When a (10-10)-oriented hexagonal AuPt surface in P63/mmc, #194 (7.3 Å film) is calculated with PET-OMAD-S (machine-learned potential), the surface energy per unit area is 1.20 J/m².

We ran HSE06 on a (110)-oriented FeB-type titanium monosilicide surface in Pnma, #62 (6.3 Å film) (remark: doubtful: it includes the strain energy of another functional's geometry) and found that its surface energy per unit area is 2.01 J/m².

When a (010)-oriented orthorhombic OsPuB4 surface in Cmmm, #65 (14.1 Å film) is calculated with optPBE-vdW (remark: not the ground state; doubtful: it includes the strain energy of another functional's geometry), the surface energy per unit area is 2.72 J/m².

When the (100) surface of Fr4OCl2 in I4/mmm (14.5 Å film) is calculated with N12 (remark: doubtful: it includes the strain energy of another functional's geometry), the surface energy per unit area is 0.04 J/m².

We ran MACE-MPA-0 (machine-learned potential) on a (11-20)-oriented hexagonal AlAgY surface in P-6m2, #187 (11.4 Å film) (remark: doubtful: the cells may differ in a second way, such as a distortion that only some of them made, so their differences needn't come from the stated change) and found that its surface energy per unit area is 1.04 J/m².

When a (110)-oriented monoclinic Al2PdLa2 surface in C2/m, #12 (8.4 Å film) is calculated with r2SCAN+SOC (remark: doubtful: it includes the strain energy of another functional's geometry), the surface energy per unit area is 1.06 J/m².

When the (100) surface of MnNiCu2 in I4/mmm (7.0 Å film) is calculated with r2SCAN (remark: doubtful: it includes the strain energy of another functional's geometry), the surface energy per unit area is 1.92 J/m².

When a (110)-oriented tetragonal AlMn2 surface in I4/mmm, #139 (9.7 Å film) is calculated with PET-OMat-S (machine-learned potential), the surface energy per unit area is 2.31 J/m².

We ran HSE06 on a (110)-oriented cubic ZnNiHfMg surface in F-43m, #216 (11.1 Å film) (remark: doubtful: it includes the strain energy of another functional's geometry) and found that its surface energy per unit area is 1.53 J/m².

We ran r2SCAN on the (11-20) surface of Ba4SiGe in R-3m (11.1 Å film) and found that its surface energy per unit area is 0.48 J/m².

When a (010)-oriented monoclinic Hg3S2Se surface in Cc, #9 (19.0 Å film) is calculated with vdW-DF2 (remark: doubtful: it includes the strain energy of another functional's geometry), the surface energy per unit area is 0.33 J/m².

When a (100)-oriented orthorhombic RhCr surface in Cmmm, #65 (5.7 Å film) is calculated with mBEEF (remark: doubtful: it includes the strain energy of another functional's geometry), the surface energy per unit area is 2.65 J/m².

We ran optB88-vdW on a (001)-oriented orthorhombic PdCs2H2 surface in Pnnm, #58 (13.6 Å film) (remark: doubtful: it includes the strain energy of another functional's geometry) and found that its surface energy per unit area is 0.30 J/m².

We ran PET-MAD-S 1.6+D3(BJ) (machine-learned potential) on a (110)-oriented orthorhombic Bi3LiO4At2 surface in Amm2, #38 (7.9 Å film) and found that its surface energy per unit area is 0.63 J/m².

We ran LDA on the (11-20) surface of In3AlAs2Sb2 in P3m1 (4.4 Å film) (remark: doubtful: it includes the strain energy of another functional's geometry) and found that its surface energy per unit area is 0.43 J/m².

When a (10-10)-oriented hexagonal Sn3PtRu2Mg3 surface in P-62m, #189 (19.4 Å film) is calculated with PBEsol, the surface energy per unit area is 1.22 J/m².

We ran r2SCAN on the (110) surface of HfZr2TiN4 in P4mm (11.2 Å film) and found that its surface energy per unit area is 1.51 J/m².

When the (11-20) surface of Cd3Hg2S2Te3 in R3m (4.4 Å film) is calculated with mBEEF (remark: doubtful: it includes the strain energy of another functional's geometry), the surface energy per unit area is 0.12 J/m².

We ran BEEF-vdW on a (11-20)-oriented rhombohedral SnMnTl2Cl6 surface in R-3, #148 (11.1 Å film) (remark: not the ground state; doubtful: it includes the strain energy of another functional's geometry) and found that its surface energy per unit area is 0.13 J/m².

We ran LDA on a (010)-oriented orthorhombic InScYN3 surface in Pmmn, #59 (9.4 Å film) (remark: doubtful: it includes the strain energy of another functional's geometry) and found that its surface energy per unit area is 1.15 J/m².

We ran PET-MAD-S 1.6+D3(BJ) (machine-learned potential) on a (100)-oriented tetragonal ordered Ga0.2Al0.8N surface in I-4, #82 (10.4 Å film) and found that its surface energy per unit area is 4.58 J/m².

When a (10-10)-oriented rhombohedral Bi2SbTe surface in R-3m, #166 (6.6 Å film) is calculated with HSE06 (remark: doubtful: it includes the strain energy of another functional's geometry), the surface energy per unit area is 0.39 J/m².

We ran LDA on the (110) surface of Mn2ZnGa in Fm-3m (8.3 Å film) (remark: doubtful: it includes the strain energy of another functional's geometry) and found that its surface energy per unit area is 2.06 J/m².

When the (0001) surface of SnTe2 in P-3m1 (17.1 Å film) is calculated with PET-OMat-S (machine-learned potential), the surface energy per unit area is 0.13 J/m².

We ran r2SCAN on a (100)-oriented tetragonal RuLaAsO surface in P4/nmm, #129 (6.1 Å film) and found that its surface energy per unit area is 1.49 J/m².

When a (10-10)-oriented trigonal Ag3Pd2Mg4 surface in P-3m1, #164 (11.7 Å film) is calculated with HSE06 (remark: doubtful: it includes the strain energy of another functional's geometry), the surface energy per unit area is 1.12 J/m².

When a (11-20)-oriented rhombohedral ZnNiIrSr surface in R3m, #160 (4.2 Å film) is calculated with PBEsol, the surface energy per unit area is 1.37 J/m².

When a (100)-oriented tetragonal IrTiSr surface in P4/nmm, #129 (8.6 Å film) is calculated with SCAN+rVV10 (remark: doubtful: it includes the strain energy of another functional's geometry), the surface energy per unit area is 1.36 J/m².

When a (11-20)-oriented rhombohedral diindium trioxide surface in R-3, #148 (5.5 Å film) is calculated with HSE06, the surface energy per unit area is 1.14 J/m².

When the (100) surface of MgHg2Te3 in Cmc21 (20.6 Å film) is calculated with PBEsol, the surface energy per unit area is 0.14 J/m².

When the (100) surface of Sr2Au2Sb in Immm (11.4 Å film) is calculated with PET-OMat-S (machine-learned potential), the surface energy per unit area is 0.55 J/m².

When the (001) surface of ZrTi2Nb6 in C2/m (14.0 Å film) is calculated with PET-MAD-S 1.6 (machine-learned potential), the surface energy per unit area is 2.16 J/m².